Computed values

Formula	Symmetry	Case	Theory	Magnetic moment of Cr at the transition state [μB]
hexagonal NbSi2	P6_222, No. 180	Cr diffusion via vacancies, replacing niobium, with a niobium-site vacancy as its partner	RPBE on r2SCAN geometries	0